First-principles data

Task: estimate the r²SCAN result for Sc3Hf2TiC4 (space group C2/m).
Answer: magnetic moment 0.00 μB/atom

Q: What does r2SCANh give for Ca24PtSn3O32 (space group Pm-3m)?
A: The magnetic moment is 0.00 μB/atom.

Q: What does r²SCAN give for Ag3Zn (space group Pm-3m)?
A: The magnetic moment is 0.00 μB/atom.

Task: estimate the r²SCAN result for PaB2C (space group Cmmm).
Answer: magnetic moment 0.00 μB/atom

Task: estimate the HSE result for Rb3La2Ta3O12 (space group Ia-3d).
Answer: magnetic moment 0.00 μB/atom

Q: What does r2SCAN+U give for AgAu2V3O12 (space group C2/c)?
A: The magnetic moment is 0.00 μB/atom.

Q: What does r²SCAN give for Tl4Ru4O13 (space group Pmma)?
A: The magnetic moment is 0.00 μB/atom.

Task: estimate the r²SCAN result for Al4HfCSe6 (space group F-43m).
Answer: magnetic moment 0.00 μB/atom

Task: estimate the r²SCAN result for GaAlS3 (space group P31c).
Answer: magnetic moment 0.00 μB/atom

Q: What does r2SCAN+U give for Ni15CrSi8O32 (space group C2/m)?
A: The magnetic moment is 0.04 μB/atom.

Task: estimate the r²SCAN result for Ag2BeSnS4 (space group I-42m).
Answer: magnetic moment 0.00 μB/atom

Task: estimate the r²SCAN result for CaPb2Sb2 (space group R-3m).
Answer: magnetic moment 0.00 μB/atom

Q: What does r2SCAN+D4 give for NbS3-I?
A: The magnetic moment is 0.00 μB/atom.

Q: What does r²SCAN give for CaNi5Pt42 (space group C2/m) (remark: the magnetic order is undecided)?
A: The magnetic moment is 0.00 μB/atom.

Task: estimate the r2SCANh result for RuSb32O47 (space group P1).
Answer: magnetic moment 0.00 μB/atom

Q: What does r²SCAN give for Zr4Rh2B11 (space group R-3m)?
A: The magnetic moment is 0.00 μB/atom.